[GGA-PBEsol] tetragonal Ba₂RuSnO₆ in P4/mmm, #123: volume = 13 Å³ per atom
[RPBE] hexagonal Sn₃Hf₃P₅N₃ in P6̄, #174, on the lattice of Sn3Ge3P5N3: density of states within about 0.4 eV of the Fermi level = 0.215 states/eV per atom